First-principles data

At the HSE06 level, IF₃ (iodine trifluoride) in Pnma shows a theoretical band gap of 3.59 eV.

According to HSE06, RbScPo2 in R-3m has a theoretical band gap of 1.33 eV.

At the HSE06 level, VAgCl₆ in R3̄ shows a theoretical band gap of 1.26 eV.

At the HSE06 level, TiAl₄O₈ in C2/m shows a theoretical band gap of 4.17 eV.

According to HSE06, Cr₂Tl₂GeSe₆ in C2/m has a theoretical band gap of 0.50 eV.

At the r²SCAN level, Nb5Mo5Si6 in Cm shows a theoretical band gap of 0.00 eV.

According to r²SCAN, CuNa₂RbO₂ in I4mm has a theoretical band gap of 2.04 eV.

According to HSE06, CuBa₂Li₇N₄ in Imm2 has a theoretical band gap of 1.34 eV.

At the HSE06 level, Fe₂EuRaO₅ in I4/mmm shows a theoretical band gap of 0.00 eV.

According to HSE06, YbFrTe₂ in R3̄m has a theoretical band gap of 0.66 eV.

According to HSE06, CoCdBr₄ in C222₁ has a theoretical band gap of 3.93 eV.

At the HSE06 level, Bi₂PtS in R3̄m shows a theoretical band gap of 0.00 eV.

According to r²SCAN, Ag2Au8Sb in P4/mmm has a theoretical band gap of 0.00 eV.

According to r²SCAN, SnZr₆N in R3̄ has a theoretical band gap of 0.00 eV.

According to r²SCAN, Nb₆InS₈ in P3̄ has a theoretical band gap of 0.00 eV.

At the r²SCAN level, Al₉Mn₂Sr in P6/mmm shows a theoretical band gap of 0.00 eV.